Simulation summary

crystal & system & method & remark & lower principal strain of the electrode to fit the film (positive if tensile) [%] & higher principal strain of the electrode to fit the film (positive if tensile) [%] \\
\hline
shorted parallel-plate capacitor made of (0001)-oriented WZ Zn$_{0.67}$Mg$_{0.33}$O and (111)-oriented, nitrogen-terminated ZrN electrodes & 8 cation planes thick, ordered alloy with zigzag chains of the rarer cation, rock-salt ZrN strained to fit the film, abrupt single-domain model & r2SCAN+rVV10 & not checked against measurements & 0.0 & 0.1 \\